DFT results

* ordered In₀.₅Ga₀.₅S₀.₅Se₀.₅ [Cm]: r²SCAN+D4 (remark: doubtful: it includes the strain energy of another functional's geometry) formation energy -0.7 eV/atom
* RhAgCaH₆ [F4̄3m]: LMBJ electron effective mass 0.68 m_e
* Ir₂TiCa [P4/mmm]: r²SCAN volume 17 Å³/atom
* Mg3MoP4 [Pmn21], -0.5% uniaxial strain along [100]: GGA-PBEsol lowest optical phonon at the zone centre (negative if imaginary) 44.49 cm⁻¹